Calculated properties

- aqueous deprotonation reaction [Y(SO4)(H2O)7]⁺ → [Y(SO4)(OH)(H2O)6] + H⁺, ligand, in any protonation state: sulfate: DLPNO-CCSD(T)/CBS//B3LYP-D4 plus ωB97M-V/SMD solvation with no outer waters and a literature proton hydration energy (remark: the same calculation in ωB97M-V/SMD missed its lab check; the method's mean absolute error on like measurements is 4.4 log units) pKa value at 25 °C 10.0
- [TiO(C2H3O2)2(H2O)2] = [Ti(C2H3O2)2(OH)3]⁻ + H⁺ in aqueous solution, ligand, in any protonation state: acetate: DLPNO-CCSD(T)/CBS//B3LYP-D4 plus ωB97M-V/SMD solvation with no outer waters and a literature proton hydration energy (remark: the same calculation in ωB97M-V/SMD missed its lab check; the method's mean absolute error on like measurements is 4.4 log units) pKa value at 25 °C 12.8
- aqueous protolytic equilibrium [Cr(NO3)(H2O)5]²⁺ ⇄ [Cr(NO3)(OH)(H2O)4]⁺ + H⁺, ligand, in any protonation state: nitrate: ωB97M-V/SMD//B3LYP-D4 with 12 explicit outer waters (remark: this method missed its lab check; the method's mean absolute error on like measurements is 1.6 log units) pKa value at 25 °C 0.7, standard reaction free energy ΔG° at 25 °C 4.3 kJ mol⁻¹
- reaction [Pb(C6H4O2)(H2O)2](aq) ⇌ [Pb(C6H4O2)(OH)]⁻(aq) + H2O + H⁺(aq), ligand, in any protonation state: catecholate: DLPNO-CCSD(T)/CBS//B3LYP-D4 plus ωB97M-V/SMD solvation with no outer waters and a literature proton hydration energy (remark: the same calculation in ωB97M-V/SMD missed its lab check; the method's mean absolute error on like measurements is 4.4 log units) pKa value at 25 °C 11.7
- aqueous-phase deprotonation [Cr(C2H8N2)(H2O)4]³⁺ → [Cr(C2H8N2)(OH)(H2O)3]²⁺ + H⁺, ligand, in any protonation state: ethylenediamine: ωB97M-V/C-PCM//B3LYP-D4 with no outer waters and a literature proton hydration energy (remark: the same calculation in ωB97M-V/SMD missed its lab check) pKa value at 25 °C -9.6
- [Cd(C2H6O7P2)(H2O)4] = [Cd(C2H5O7P2)(H2O)4]⁻ + H⁺ in aqueous solution, ligand, in any protonation state: 1-hydroxyethane-1,1-diphosphonate: ωB97M-V/SMD//B3LYP-D4 with 12 explicit outer waters (remark: this method missed its lab check; the method's mean absolute error on like measurements is 1.6 log units) pKa value at 25 °C 5.5, standard reaction free energy ΔG° at 25 °C 31.2 kJ mol⁻¹
- aqueous equilibrium [MoO2(HPO4)(OH)(H2O)2]⁻ ⇌ [MoO3(HPO4)]²⁻ + 2 H2O + H⁺, ligand, in any protonation state: phosphate: ωB97M-V/C-PCM//B3LYP-D4 with no outer waters and a literature proton hydration energy (remark: the same calculation in ωB97M-V/SMD missed its lab check) pKa value at 25 °C 4.4
- aqueous protolytic equilibrium [Pb(NH3)2(H2O)3]²⁺ ⇄ [Pb(NH3)2(OH)(H2O)2]⁺ + H⁺: r2SCAN-D4/SMD//B3LYP-D4 with 12 explicit outer waters (remark: the same calculation in ωB97M-V/SMD missed its lab check; the method's mean absolute error on like measurements is 2.6 log units) pKa value at 25 °C 5.5
- aqueous deprotonation reaction [Mg(C4H5O6)(H2O)5]⁺ → [Mg(C4H4O6)(H2O)5] + H⁺, ligand, in any protonation state: L-tartrate: LC-ωPBE-D3(BJ)/SMD//B3LYP-D4 with no outer waters and a literature proton hydration energy (remark: the same calculation in ωB97M-V/SMD missed its lab check; the method's mean absolute error on like measurements is 4.1 log units) pKa value at 25 °C 2.7
- dissociation of [Au(C2H5NO2)(OH)(H2O)2]²⁺ into [Au(C2H4NO2)(OH)(H2O)]⁺, H2O and H⁺ in water, ligand, in any protonation state: glycinate: ωB97M-V/SMD//B3LYP-D4 with 12 explicit outer waters (remark: this method missed its lab check; the method's mean absolute error on like measurements is 1.6 log units; a structure keeps a stray imaginary mode) pKa value at 25 °C -4.2, standard reaction free energy ΔG° at 25 °C -24.2 kJ mol⁻¹
- aqueous conversion of Ca(C4H4O6)(H2O)5 and H2O into the Ca(C4H4O6)(OH)(H2O)5⁻ anion and H⁺, ligand, in any protonation state: L-tartrate: PBE0-D3(BJ)/SMD//B3LYP-D4 with 12 explicit outer waters (remark: the same calculation in ωB97M-V/SMD missed its lab check; the method's mean absolute error on like measurements is 2.2 log units) pKa value at 25 °C 11.3